Relaxed structures from a DFT study of these cases:
- an N vacancy with added 2 H near the interface of Al2O3 on GaN(0001)
- an N vacancy near the interface of Al2O3 on GaN(0001)

They can include metastable forms and reference structures, such as a clean host or a free molecule. Learned potentials proposed many of the starting structures, and made any amorphous part.

A periodic cell (Al52Ga75H6N74O79, charge -2, net moment 1 μB), relaxed in r2SCAN:
286
Lattice="11.4785 0 0 -0.4415 11.47 0 -0.3313 -0.3754 23.6772" pbc="T T T"
N 2.537 3.995 0.047
N 7.867 5.503 0.024
N 0.802 10.081 0.029
N 8.736 2.458 0.094
N 10.939 4.779 0.084
N 4.762 6.264 0.142
N 6.976 8.555 0.142
N 6.545 0.183 0.215
N 0.341 1.683 0.171
N 1.697 7.058 0.216
N 3.922 9.382 0.164
N 10.066 7.835 0.289
N 9.161 10.887 0.278
Ga 5.165 1.494 0.674
Ga 2.159 2.194 0.701
Ga 7.358 3.746 0.677
Ga 1.217 5.226 0.743
Ga 2.554 10.633 0.741
Ga 8.305 0.734 0.849
Ga 10.475 3.003 0.754
Ga 4.309 4.479 0.753
Ga 9.583 6.006 0.804
Ga 6.559 6.754 0.779
Ga 3.501 7.584 0.778
Ga 0.367 8.347 0.846
Ga 5.685 9.838 0.819
Ga 10.975 11.335 0.799
Ga 8.699 9.08 0.896
N 1.198 5.22 2.646
N 5.189 1.463 2.656
N 2.108 2.203 2.663
N 10.49 2.955 2.695
N 7.39 3.744 2.669
N 4.29 4.513 2.711
N 9.614 6.024 2.747
N 6.53 6.798 2.732
N 3.479 7.599 2.689
N 5.676 9.873 2.744
N 2.55 10.637 2.691
N 10.962 11.365 2.731
N 8.294 0.695 2.768
N 0.406 8.304 2.789
N 8.75 9.087 2.811
Ga 3.434 0.95 3.343
Ga 5.628 3.242 3.341
Ga 1.752 6.989 3.327
Ga 6.512 0.202 3.371
Ga 0.349 1.694 3.36
Ga 8.717 2.49 3.369
Ga 2.522 3.987 3.36
Ga 10.933 4.733 3.364
Ga 7.841 5.516 3.374
Ga 4.75 6.303 3.382
Ga 10.099 7.802 3.424
Ga 6.973 8.579 3.412
Ga 3.892 9.384 3.361
Ga 0.815 10.112 3.42
Ga 9.188 10.887 3.405
H 2.034 6.297 4.732
N 6.523 0.222 5.316
N 3.432 0.971 5.297
N 0.327 1.708 5.317
N 8.696 2.467 5.322
N 5.619 3.275 5.298
N 2.511 3.952 5.329
N 10.847 4.672 5.305
N 7.831 5.557 5.322
N 4.664 6.374 5.329
N 3.936 9.477 5.291
N 0.784 10.206 5.342
N 10.152 7.836 5.358
N 6.992 8.606 5.351
N 9.178 10.893 5.35
Ga 5.185 1.484 5.948
Ga 4.268 4.559 5.927
Ga 6.471 6.828 5.947
Ga 3.19 7.756 5.901
Ga 11.378 -0.064 6.001
Ga 8.279 0.687 5.968
Ga 2.091 2.185 5.984
Ga 10.456 2.93 5.98
Ga 7.392 3.77 5.95
Ga 1.116 5.124 6.025
Ga 9.635 6.055 5.959
Ga 0.584 8.351 6.037
Ga 8.795 9.084 5.974
Ga 5.667 9.902 5.959
Ga 2.559 10.667 5.963
H 0.789 6.662 6.095
N 8.284 0.67 7.925
N 5.172 1.462 7.901
N 7.408 3.748 7.906
N 4.3 4.515 7.879
N 9.61 6.025 7.92
N 6.527 6.822 7.897
N 3.403 7.574 7.906
N 8.761 9.094 7.93
N 5.627 9.888 7.913
N 2.533 10.637 7.925
N -0.084 -0.086 7.964
N 2.09 2.185 7.95
N 10.497 2.943 7.95
N 1.21 5.194 8.043
N 0.341 8.346 8.018
Ga 8.72 2.452 8.548
Ga 5.627 3.248 8.503
Ga 7.838 5.542 8.545
Ga 4.743 6.315 8.47
Ga 6.973 8.622 8.507
Ga 3.851 9.356 8.532
Ga 6.502 0.207 8.556
Ga 3.423 0.928 8.589
Ga 0.339 1.673 8.638
Ga 2.575 3.953 8.575
Ga 10.885 4.737 8.601
Ga 1.656 7.039 8.572
Ga 10.07 7.797 8.584
Ga 0.791 10.101 8.634
Ga 9.189 10.881 8.581
N 5.628 3.258 10.439
N 4.772 6.322 10.412
N 6.984 8.669 10.449
N 6.479 0.252 10.51
N 8.728 2.451 10.493
N 2.606 3.961 10.541
N 7.807 5.538 10.521
N 3.846 9.376 10.488
N 9.211 10.889 10.536
N 3.399 0.925 10.554
N 0.339 1.638 10.646
N 10.858 4.739 10.582
N 1.688 7.02 10.583
N 10.059 7.753 10.555
N 0.801 10.033 10.607
Ga 1.217 5.206 10.999
Ga 10.464 2.925 11.149
Ga 7.386 3.727 11.05
Ga 4.374 4.563 11.074
Ga 6.501 6.874 11.055
Ga 3.477 7.584 11.08
Ga 8.768 9.11 11.088
Ga 5.625 9.923 11.05
Ga 8.27 0.666 11.179
Ga 5.142 1.527 11.173
Ga 2.119 2.206 11.218
Ga 0.336 8.238 11.245
Ga 2.538 10.615 11.217
Ga 9.525 6.022 11.276
Ga -0.518 11.276 11.306
H 8.291 0.612 12.715
O 1.096 5.019 12.844
O 6.569 7.385 12.832
O 7.309 3.383 12.886
O 4.764 4.783 12.931
O 3.871 7.512 12.894
O 9.061 8.971 12.931
O 5.342 9.994 12.879
O 4.794 1.938 12.958
O 1.826 2.442 13.068
O 10.385 2.994 13.101
O 9.012 6.136 13.15
O -0.261 10.712 13.111
O 2.558 10.853 13.115
O 0.213 7.863 13.182
Al 5.597 3.318 13.744
Al 8.126 7.676 13.651
Al 0.501 3.582 13.788
Al 5.287 8.377 13.796
Al 8.719 2.908 13.886
Al 4.012 6.071 13.919
Al 0.826 6.378 13.927
Al 4.177 10.887 13.929
Al 10.562 9.203 14.064
Al 1.123 11.158 14.304
Al 2.829 2.416 14.546
O 8.631 1.336 14.756
O -0.307 5.248 14.829
O 2.41 6.204 14.767
Al 9.326 5.743 14.916
O 6.959 8.616 14.857
O 5.51 0.469 15.022
O 4.107 3.603 15.012
O 4.247 9.416 14.971
O 5.071 6.854 15.067
O 9.645 7.629 15.116
O 0.395 0.806 15.155
O 6.631 2.982 15.239
O 8.966 4.018 15.193
O 0.716 9.656 15.247
O 9.435 10.246 15.224
O 3.012 0.775 15.26
Al 10.127 0.504 15.353
O 1.338 3.168 15.376
Al 7.002 1.177 15.592
O 7.517 5.939 15.667
Al 7.953 9.637 15.944
Al 6.491 7.317 16.125
Al 7.454 4.22 16.299
Al 4.473 0.846 16.508
Al 2.404 6.487 16.515
Al 0.606 1.962 16.627
Al -0.175 5.044 16.623
O 7.236 11.089 16.553
Al 4.345 3.965 16.737
Al 4.059 9.153 16.658
O 10.306 1.418 16.841
O 2.567 8.216 16.848
O 0.744 6.449 16.947
Al 0.977 9.138 16.897
O 9.721 5.826 16.964
Al 9.621 7.614 17.021
O 7.966 8.273 17.088
O 6.133 1.438 17.213
O 3.81 2.377 17.309
O 5.321 8.057 17.348
O 5.922 4.525 17.383
O 3.238 5.225 17.418
O 10.774 8.903 17.44
O -0.058 3.532 17.506
O 3.967 10.749 17.454
O 8.498 3.816 17.779
Al 9.568 2.462 18.023
Al 7.143 0.369 18.075
O 1.468 1.376 18.099
O 1.56 9.869 18.48
Al 9.061 5.363 18.693
O 8.488 1.192 18.755
Al 3.346 2.341 19.014
O 9.702 7.231 19.001
Al 5.074 7.683 19.065
Al 10.262 9.294 19.128
Al 1.523 -0.011 19.207
Al 5.903 4.652 19.215
O 5.9 10.794 19.244
O 2.136 3.677 19.328
O 8.671 10.123 19.327
O -0.637 11.011 19.324
Al 0.311 3.459 19.379
O 10.709 4.959 19.441
Al 2.929 5.325 19.367
O 4.651 6.018 19.42
O 3.746 8.815 19.412
Al 4.083 10.657 19.351
O 10.56 2.19 19.507
O 1.684 6.646 19.466
O 3.39 0.608 19.578
Al 1.944 8.451 19.649
Al 9.854 0.497 19.673
O 4.828 3.28 19.676
O 7.543 5.23 19.699
Al -0.188 6.666 19.806
O 6.506 8.095 19.926
Al 7.11 9.69 19.86
O 0.122 8.499 20.073
O 1.583 -0.274 21.132
O 6.728 2.072 21.326
O 0.54 3.625 21.29
O 3.056 5.128 21.283
O 3.979 10.63 21.302
O 9.313 0.623 21.402
O 3.403 2.284 21.508
O 5.819 4.777 21.507
O 10.786 6.317 21.542
O 2.048 8.662 21.461
Al 5.251 2.942 21.572
O 8.954 3.852 21.551
O 7.243 9.762 21.626
Al 3.165 0.459 21.681
Al 7.612 5.141 21.659
O 8.035 6.93 21.718
O 4.836 7.647 21.723
O 10.025 9.265 21.718
Al 0.481 9.596 21.769
Al 8.341 2.13 21.891
Al 2.238 3.64 21.854
Al 10.6 4.514 21.893
Al 6.641 8.071 21.893
Al 4.486 5.897 21.968
Al 3.675 9.014 22
Al 9.643 7.528 22.146
Al 8.765 10.478 22.145
H -0.006 1.282 22.827
H 6.249 -0.212 22.872
H 1.35 6.732 22.874
N 3.1 0.517 23.635
N 5.26 2.876 23.631

A periodic cell (Al52Ga75H6N74O79, charge +3), relaxed in r2SCAN:
286
Lattice="11.4785 0 0 -0.4415 11.47 0 -0.3313 -0.3754 23.6772" pbc="T T T"
N 7.858 5.488 0.037
N 0.793 10.086 0.039
N 8.734 2.452 0.105
N 2.525 3.993 0.052
N 10.941 4.778 0.101
N 6.538 0.166 0.223
N 0.333 1.682 0.181
N 4.753 6.252 0.162
N 6.961 8.549 0.151
N 3.905 9.363 0.177
N 1.682 7.057 0.273
N 10.035 7.828 0.3
N 9.151 10.886 0.283
Ga 5.158 1.475 0.646
Ga 2.157 2.184 0.666
Ga 10.467 3 0.736
Ga 7.349 3.729 0.65
Ga 4.311 4.449 0.71
Ga 1.214 5.209 0.732
Ga 6.564 6.742 0.744
Ga 2.544 10.624 0.716
Ga 8.295 0.728 0.832
Ga 9.569 5.993 0.775
Ga 3.507 7.573 0.759
Ga 0.322 8.368 0.79
Ga 5.672 9.826 0.8
Ga 10.959 11.336 0.776
Ga 8.676 9.087 0.87
N 5.184 1.427 2.655
N 2.108 2.19 2.66
N 10.501 2.964 2.706
N 7.394 3.721 2.667
N 4.304 4.466 2.69
N 1.224 5.242 2.733
N 9.613 6.006 2.745
N 6.539 6.779 2.717
N 3.457 7.553 2.749
N 2.538 10.612 2.703
N 10.953 11.364 2.735
N 8.286 0.683 2.771
N 0.351 8.325 2.779
N 8.723 9.084 2.807
N 5.648 9.847 2.754
Ga 1.681 7.031 3.098
Ga 6.509 0.18 3.345
Ga 3.436 0.931 3.314
Ga 0.349 1.691 3.329
Ga 8.721 2.476 3.342
Ga 5.644 3.196 3.304
Ga 2.558 3.952 3.317
Ga 10.924 4.734 3.348
Ga 7.839 5.483 3.336
Ga 4.79 6.23 3.291
Ga 3.875 9.368 3.33
Ga 10.04 7.788 3.357
Ga 6.953 8.559 3.377
Ga 0.798 10.121 3.375
Ga 9.176 10.88 3.377
N 6.511 0.163 5.307
N 3.428 0.912 5.294
N 0.345 1.692 5.304
N 8.729 2.46 5.309
N 5.641 3.205 5.279
N 2.544 3.966 5.297
N 10.927 4.746 5.318
N 7.846 5.506 5.301
N 4.767 6.236 5.254
H 1.806 7.036 5.284
N 10.057 7.787 5.327
N 6.95 8.573 5.335
N 3.844 9.314 5.314
N 0.794 10.103 5.341
N 9.187 10.869 5.339
Ga 3.495 7.508 5.804
Ga 8.283 0.673 5.945
Ga 5.193 1.435 5.939
Ga 7.4 3.725 5.942
Ga 4.327 4.462 5.917
Ga 6.539 6.781 5.934
Ga 5.634 9.861 5.938
Ga 11.371 -0.059 5.994
Ga 2.107 2.152 5.962
Ga 10.475 2.925 5.972
Ga 9.59 6.008 5.976
Ga 8.705 9.099 5.969
Ga 2.558 10.619 5.97
Ga 1.156 4.989 6.059
Ga 0.15 8.493 6.07
N 3.288 7.348 7.728
N -0.059 -0.11 7.945
N 8.323 0.676 7.898
N 5.175 1.448 7.891
N 2.078 2.207 7.919
N 10.511 2.938 7.927
N 7.409 3.739 7.892
N 4.302 4.507 7.855
N 1.17 5.206 7.946
N 9.593 6.015 7.916
N 6.522 6.824 7.877
N 0.34 8.306 7.941
H 3.223 8.355 7.857
N 8.762 9.086 7.915
N 5.673 9.914 7.893
N 2.538 10.638 7.928
Ga 5.638 3.236 8.508
Ga 4.787 6.27 8.49
Ga 6.984 8.612 8.539
Ga 6.573 0.268 8.566
Ga 3.41 1.001 8.598
Ga 0.335 1.663 8.648
Ga 8.736 2.457 8.551
Ga 2.58 3.963 8.567
Ga 10.845 4.717 8.614
Ga 7.823 5.524 8.569
Ga 1.569 6.971 8.597
Ga 10.024 7.773 8.617
Ga 9.203 10.875 8.592
Ga 0.793 10.092 8.664
Ga 4.022 9.825 8.751
N 5.625 3.26 10.424
N 4.769 6.337 10.39
N 6.491 0.257 10.501
N 3.395 0.928 10.537
N 8.74 2.456 10.478
N 2.596 3.981 10.502
N 7.802 5.54 10.52
N 1.689 7.027 10.535
N 10.067 7.751 10.545
N 6.99 8.673 10.456
N 3.871 9.409 10.543
N 9.22 10.887 10.527
N 0.342 1.634 10.627
N 10.866 4.743 10.562
N 0.801 10.014 10.595
Ga 1.214 5.208 11.031
Ga 7.389 3.722 11.062
Ga 4.377 4.562 11.08
Ga 6.505 6.875 11.095
Ga 3.483 7.589 11.086
Ga 8.779 9.114 11.12
Ga 5.692 9.942 11.147
Ga 8.291 0.679 11.197
Ga 5.148 1.53 11.184
Ga 2.116 2.216 11.222
Ga 10.47 2.925 11.175
Ga 9.522 6.021 11.307
Ga 0.329 8.233 11.285
Ga 2.51 10.635 11.27
Ga -0.519 11.275 11.335
H 8.308 0.589 12.725
O 1.103 5.041 12.843
O 6.581 7.417 12.839
O 4.776 1.944 12.943
O 7.314 3.359 12.869
O 4.791 4.795 12.9
O 3.886 7.529 12.872
O 9.077 8.967 12.932
O 5.331 10.043 12.918
O 1.834 2.461 13.037
O 10.394 3.013 13.088
O 9.029 6.136 13.139
O -0.249 10.715 13.11
O 2.54 10.829 13.109
O 0.228 7.846 13.154
Al 8.139 7.683 13.693
Al 5.605 3.31 13.757
Al 0.51 3.604 13.813
Al 5.293 8.421 13.84
Al 8.718 2.914 13.909
Al 4.049 6.085 13.908
Al 0.852 6.39 13.963
Al 4.137 10.949 13.99
Al 10.564 9.205 14.109
Al 1.126 11.119 14.352
Al 2.856 2.389 14.516
O 8.665 1.335 14.75
O 2.456 6.196 14.744
O -0.27 5.232 14.837
Al 9.352 5.746 14.93
O 6.963 8.646 14.862
O 5.558 0.503 15.026
O 4.129 3.598 14.979
O 4.244 9.452 14.987
O 5.085 6.886 15.059
O 9.638 7.637 15.101
O 3.087 0.718 15.188
O 0.441 0.768 15.232
O 6.671 2.991 15.219
O 8.975 4.038 15.189
O 0.696 9.577 15.229
O 9.441 10.268 15.232
O 1.384 3.134 15.346
Al 10.158 0.525 15.399
Al 7.045 1.192 15.609
O 7.537 5.971 15.657
Al 7.956 9.666 15.956
Al 6.502 7.34 16.142
Al 7.454 4.247 16.287
Al 4.526 0.862 16.517
Al 2.465 6.528 16.484
Al -0.114 5.15 16.647
O 7.259 11.119 16.579
Al 0.64 2.029 16.658
Al 4.324 3.974 16.714
Al 4.088 9.194 16.68
O 10.327 1.552 16.825
O 0.75 6.658 16.78
O 2.638 8.23 16.856
Al 0.957 8.978 16.878
O 9.755 5.844 16.97
Al 9.593 7.624 17.04
O 7.954 8.293 17.094
O 6.159 1.477 17.223
O 3.8 2.377 17.264
O 5.902 4.547 17.347
O 3.191 5.216 17.407
O 5.333 8.073 17.361
O 10.735 8.913 17.438
O 0.114 3.655 17.52
O 3.995 10.782 17.481
O 8.49 3.849 17.775
Al 9.494 2.463 18.047
Al 7.127 0.378 18.097
O 1.522 1.428 18.143
O 1.537 9.827 18.456
Al 9.052 5.374 18.711
O 8.481 1.184 18.78
Al 3.271 2.312 18.951
O 9.678 7.215 19.018
Al 5.067 7.682 19.069
Al 10.276 9.339 19.109
Al 1.539 -0.033 19.183
Al 5.877 4.637 19.174
O 5.907 10.796 19.269
O -0.627 11.049 19.289
Al 0.311 3.482 19.378
O 2.145 3.681 19.406
Al 2.909 5.335 19.37
O 4.632 6.014 19.421
O 1.637 6.646 19.426
O 8.69 10.134 19.391
Al 4.098 10.659 19.375
O 10.548 2.224 19.479
O 10.681 4.959 19.503
O 3.743 8.818 19.454
O 3.387 0.598 19.606
Al 1.931 8.45 19.644
Al 9.869 0.519 19.688
O 4.805 3.264 19.655
O 7.512 5.213 19.704
Al -0.219 6.681 19.839
O 6.496 8.093 19.945
Al 7.115 9.686 19.869
O 0.096 8.518 20.089
O 1.576 -0.293 21.134
O 6.721 2.059 21.343
O 0.52 3.602 21.315
O 3.019 5.165 21.308
O 3.979 10.626 21.336
O 9.338 0.64 21.423
Al 5.234 2.925 21.516
O 5.793 4.756 21.539
O 2.027 8.63 21.477
O 3.412 2.281 21.557
O 8.94 3.852 21.576
Al 7.586 5.125 21.625
O 10.79 6.332 21.585
O 7.235 9.757 21.645
Al 3.159 0.455 21.654
O 8.014 6.911 21.736
Al 0.467 9.585 21.747
Al 2.231 3.638 21.809
O 4.83 7.636 21.754
O 10.024 9.262 21.767
Al 8.337 2.127 21.885
Al 10.59 4.518 21.866
Al 6.628 8.066 21.876
Al 4.475 5.89 21.961
Al 3.661 8.998 21.979
Al 9.616 7.529 22.139
Al 8.76 10.48 22.13
H -0.023 1.284 22.836
H 6.244 -0.238 22.878
H 1.343 6.716 22.927
N 3.089 0.504 23.646
N 5.262 2.852 23.647

A periodic cell (Al52Ga75H6N74O79, charge +2, net moment 1 μB), relaxed in r2SCAN:
286
Lattice="11.4785 0 0 -0.4415 11.47 0 -0.3313 -0.3754 23.6772" pbc="T T T"
N 7.885 5.492 0.028
N 0.797 10.095 0.028
N 8.755 2.464 0.102
N 2.533 4.007 0.058
N 10.964 4.79 0.106
N 6.989 8.559 0.131
N 6.56 0.194 0.202
N 0.345 1.691 0.189
N 4.776 6.259 0.155
N 3.925 9.389 0.174
N 1.711 7.074 0.277
N 10.057 7.833 0.291
N 9.165 10.894 0.28
Ga 5.17 1.486 0.651
Ga 2.165 2.201 0.683
Ga 7.367 3.737 0.655
Ga 4.321 4.45 0.7
Ga 6.598 6.754 0.723
Ga 3.539 7.593 0.736
Ga 2.543 10.649 0.695
Ga 8.317 0.743 0.835
Ga 10.484 3.014 0.752
Ga 1.231 5.23 0.753
Ga 9.592 6.001 0.786
Ga 0.341 8.376 0.797
Ga 5.712 9.852 0.765
Ga 10.97 11.346 0.787
Ga 8.701 9.093 0.871
N 5.19 1.434 2.653
N 2.11 2.222 2.67
N 10.515 2.98 2.715
N 7.402 3.729 2.668
N 4.308 4.456 2.673
N 1.24 5.274 2.739
N 9.636 6.014 2.748
N 6.596 6.792 2.687
N 3.543 7.596 2.748
N 5.708 9.886 2.71
N 2.522 10.657 2.67
N 10.965 11.372 2.741
N 8.308 0.702 2.768
N 0.368 8.332 2.771
N 8.745 9.094 2.802
Ga 1.713 7.058 3.148
Ga 4.883 6.182 3.225
Ga 3.926 9.504 3.238
Ga 3.43 0.964 3.33
Ga 5.653 3.196 3.319
Ga 7.871 5.487 3.35
Ga 6.536 0.208 3.356
Ga 0.355 1.7 3.353
Ga 8.736 2.49 3.361
Ga 2.554 3.982 3.354
Ga 10.943 4.746 3.383
Ga 10.056 7.796 3.383
Ga 6.976 8.575 3.38
Ga 0.802 10.119 3.398
Ga 9.187 10.889 3.392
Ga 3.445 7.566 5.056
N 4.788 6.249 5.214
N 3.869 9.403 5.228
N 6.505 0.175 5.308
N 3.402 0.934 5.295
N 0.339 1.68 5.317
N 8.719 2.462 5.32
N 5.616 3.221 5.284
N 2.502 4.026 5.324
N 10.904 4.727 5.341
N 7.829 5.51 5.305
N 10.024 7.792 5.338
N 6.945 8.583 5.325
N 9.178 10.874 5.344
N 0.78 10.049 5.352
H 1.173 6.888 5.751
Ga 5.173 1.441 5.948
Ga 4.296 4.495 5.927
Ga 6.527 6.799 5.949
Ga 11.375 -0.089 6.005
Ga 8.274 0.675 5.966
Ga 2.087 2.194 5.985
Ga 10.475 2.927 5.99
Ga 7.385 3.728 5.952
Ga 9.576 6.007 5.985
Ga 8.707 9.098 5.979
Ga 5.632 9.867 5.959
Ga 2.53 10.623 5.978
Ga 1.125 5.144 6.095
Ga 0.2 8.365 6.088
H 3.278 7.619 7.076
N 8.276 0.658 7.913
N 5.156 1.445 7.889
N 2.078 2.2 7.937
N 10.498 2.941 7.945
N 7.395 3.733 7.898
N 4.292 4.513 7.862
N 9.585 6.013 7.928
N 6.512 6.81 7.884
N 8.739 9.083 7.924
N 5.603 9.872 7.897
N 2.515 10.621 7.918
N -0.087 -0.105 7.953
N 1.186 5.242 8.014
N 0.312 8.312 7.991
N 3.372 7.57 8.086
Ga 5.619 3.225 8.51
Ga 4.772 6.269 8.523
Ga 6.951 8.613 8.532
Ga 6.495 0.201 8.563
Ga 3.407 0.933 8.594
Ga 0.33 1.663 8.65
Ga 8.714 2.44 8.555
Ga 2.567 3.963 8.581
Ga 10.853 4.726 8.628
Ga 7.815 5.517 8.572
Ga 10.012 7.777 8.631
Ga 3.853 9.41 8.598
Ga 9.175 10.873 8.595
Ga 1.591 7.034 8.678
Ga 0.776 10.094 8.654
N 5.613 3.253 10.428
N 4.763 6.318 10.428
N 6.469 0.245 10.502
N 3.381 0.921 10.54
N 8.723 2.445 10.485
N 2.587 3.971 10.524
N 7.794 5.531 10.525
N 6.968 8.663 10.454
N 3.837 9.378 10.512
N 9.201 10.882 10.533
N 0.33 1.631 10.635
N 10.853 4.736 10.581
N 1.668 7.022 10.615
N 10.046 7.748 10.565
N 0.787 10.015 10.599
Ga 1.203 5.199 11.045
Ga 7.375 3.713 11.06
Ga 4.366 4.551 11.096
Ga 6.495 6.866 11.097
Ga 3.474 7.586 11.122
Ga 8.75 9.111 11.121
Ga 5.623 9.924 11.089
Ga 8.26 0.664 11.191
Ga 5.131 1.519 11.177
Ga 2.109 2.204 11.227
Ga 10.454 2.915 11.17
Ga 2.521 10.616 11.239
Ga 9.51 6.014 11.307
Ga 0.31 8.241 11.303
Ga -0.53 11.27 11.324
H 8.283 0.594 12.722
O 6.581 7.395 12.849
O 4.773 1.949 12.942
O 7.307 3.365 12.877
O 4.777 4.787 12.921
O 1.095 5.026 12.864
O 3.879 7.509 12.908
O 9.067 8.968 12.939
O 5.332 10.003 12.894
O 1.819 2.45 13.056
O 10.38 3.002 13.093
O 9.022 6.132 13.148
O -0.256 10.712 13.109
O 2.549 10.841 13.106
O 0.213 7.855 13.188
Al 8.137 7.677 13.69
Al 5.597 3.311 13.754
Al 0.493 3.59 13.814
Al 5.293 8.389 13.83
Al 8.711 2.907 13.904
Al 4.028 6.065 13.938
Al 0.835 6.382 13.965
Al 4.158 10.902 13.955
Al 10.562 9.209 14.101
Al 1.126 11.148 14.328
Al 2.835 2.407 14.536
O 8.647 1.33 14.754
O -0.297 5.234 14.841
O 2.428 6.2 14.774
Al 9.336 5.738 14.929
O 6.96 8.628 14.87
O 5.528 0.484 15.014
O 4.111 3.611 14.994
O 4.244 9.427 14.983
O 5.081 6.861 15.078
O 9.642 7.629 15.112
O 3.039 0.749 15.225
O 0.412 0.79 15.194
O 6.65 2.985 15.227
O 8.972 4.021 15.198
O 0.707 9.628 15.242
O 9.437 10.252 15.238
Al 10.138 0.511 15.385
O 1.355 3.153 15.37
Al 7.019 1.179 15.597
O 7.532 5.952 15.659
Al 7.952 9.65 15.961
Al 6.5 7.323 16.143
Al 7.456 4.23 16.294
Al 4.495 0.852 16.503
Al 2.425 6.506 16.519
Al 0.619 1.992 16.649
Al -0.153 5.083 16.643
O 7.245 11.105 16.57
Al 4.336 3.975 16.724
Al 4.072 9.17 16.672
O 10.318 1.47 16.849
O 0.742 6.529 16.891
O 2.594 8.226 16.867
Al 0.976 9.096 16.897
O 9.733 5.833 16.979
Al 9.617 7.619 17.029
O 7.967 8.279 17.1
O 6.139 1.457 17.212
O 3.803 2.381 17.275
O 5.913 4.542 17.362
O 3.222 5.223 17.43
O 5.326 8.065 17.362
O 10.766 8.908 17.443
O 0.013 3.582 17.526
O 3.975 10.765 17.468
O 8.492 3.832 17.784
Al 9.532 2.463 18.042
Al 7.131 0.383 18.086
O 1.509 1.418 18.139
O 1.56 9.864 18.48
Al 9.06 5.369 18.705
O 8.48 1.191 18.776
Al 3.286 2.325 18.959
O 9.701 7.23 19.023
Al 5.073 7.685 19.071
Al 10.27 9.312 19.119
Al 1.53 -0.013 19.208
Al 5.892 4.641 19.184
O 5.902 10.801 19.256
O -0.628 11.028 19.312
Al 0.308 3.465 19.385
O 2.139 3.684 19.384
Al 2.924 5.332 19.372
O 4.649 6.019 19.447
O 8.686 10.131 19.367
Al 4.091 10.666 19.358
O 10.551 2.205 19.505
O 10.696 4.959 19.493
O 1.67 6.652 19.458
O 3.752 8.821 19.456
O 3.393 0.614 19.607
Al 1.944 8.454 19.649
Al 9.861 0.505 19.679
O 4.812 3.275 19.663
O 7.528 5.218 19.706
Al -0.192 6.675 19.824
O 6.505 8.099 19.94
Al 7.113 9.697 19.859
O 0.117 8.518 20.088
O 1.582 -0.273 21.142
O 6.738 2.073 21.342
O 0.533 3.602 21.317
O 3.037 5.156 21.311
O 3.988 10.642 21.328
O 9.336 0.634 21.418
Al 5.249 2.934 21.526
O 5.814 4.763 21.539
O 2.041 8.651 21.481
O 3.42 2.294 21.555
O 8.962 3.858 21.574
Al 7.609 5.128 21.627
O 10.812 6.332 21.576
O 7.241 9.766 21.634
Al 3.171 0.471 21.654
O 8.033 6.916 21.725
O 10.028 9.264 21.749
Al 0.473 9.596 21.742
Al 2.239 3.643 21.826
O 4.842 7.648 21.753
Al 8.357 2.133 21.882
Al 10.609 4.524 21.876
Al 4.493 5.897 21.945
Al 6.647 8.072 21.863
Al 3.677 9.016 21.973
Al 9.636 7.529 22.132
Al 8.767 10.482 22.131
H -0.009 1.293 22.844
H 6.268 -0.188 22.857
H 1.371 6.728 22.931
N 3.1 0.527 23.641
N 5.278 2.861 23.64
